Computed values

[GGA-PBEsol] α-cristobalite SiO2(101) with 4.9 single silanols per nm², band of the twist of CH2 bonded to C and N (mixed with the wag of CH2 bonded to two C; the higher in wavenumber of 2 such; one mode per cell) at the reacting site after the step O-H* + SiMe3(NC4H8) → O-SiMe2(NC4H8)* + CH4, 1.6 nm² cell (remark: such values missed their lab check in r2SCAN+rVV10; the product may have lower forms): harmonic wavenumber = 1275 cm-1